{"compound": "Ta(CH3)(NH)Cl2 adsorbed on the N termination of epsilon-TaN(10-11)", "method": "rev-vdW-DF2", "remark": "some starts fell apart, so it may be short-lived", "shortest Ta-N distance (adsorbate Ta, surface N) [Å]": 2.26, "shortest Ta(adsorbate)–Ta(surface) bond length [Å]": 2.92, "shortest Cl-Ta distance (adsorbate Cl, surface Ta) [Å]": 2.47, "shortest N-Ta distance (adsorbate N, surface Ta) [Å]": 2.10, "tantalum–carbon bond length in the adsorbate [Å]": 2.16, "longest C-H bond length in the adsorbate [Å]": 1.11}